- tetragonal Pd11NiCo2Sb2 (space group I4/mmm, #139): PBEsol density of states within about 0.4 eV of the Fermi energy 1.083 states/eV per atom, DOS spin polarization near E_F -51.78 %, highest spin moment of any atom 2.093 Bohr magnetons, energy of mixing ΔE_mix (reference states: CoNi6Sb and CoPd6Sb, both in space group P4/mmm) 1.191 meV per atom
- orthorhombic Zr2Hf6CN7 (space group Pmmm, #47), P substituting for N (site 5 of 5), substituted fraction x = 1/14: PBEsol density of states within about 0.4 eV of the Fermi energy 0.286 states/eV per atom